Computed values

optB88-vdW//rev-vdW-DF2 run on adsorption layer of CH3C on the molybdenum/nitrogen-terminated (001) facet of beta-phase Mo2N, 1.08 nm² cell (remark: not checked against measurements; a forced packing, past saturation) finished: average formation energy per adsorbate at a coverage of 10.2 nm⁻², relative to gas-phase CH4 and H2 = 2.27 eV
r²SCAN+rVV10 run on oxygen atom bound to the bare cobalt(0001) surface, coverage 1.19 per nm² finished: shortest O_ads–Co_surf bond distance = 1.84 Å
HSE06 ΔSCF on r²SCAN+rVV10 geometries run on bare (100)-oriented silicon surface with asymmetric dimers in a primitive (2×2) pattern, C atom (in CH3; bonded to 3 H, and to Si of the surface) of reacted AlMe2Cl (split into CH3AlCl (on Si) and CH3 (on Si)), coverage 0.85 per nm² (remark: not checked against measurements; other products may be lower) finished: ΔEB(C 1s) relative to gaseous Me2AlCl (reference C bound to 3 H and Al) = -1.23 eV
r²SCAN with HSE06 band edges run on B-Ta2O5, Sc substituting for Ta (ScTa) (remark: less sure for a partly filled d or f shell; a charge may not be stable; the host's gap is unsure) finished: (0/−) level relative to the valence band maximum = 0.93 eV, (0/−) level's depth below the conduction band minimum = 3.82 eV, (−/2−) level relative to the valence band maximum = 1.15 eV, (−/2−) level's depth below the conduction band minimum = 3.60 eV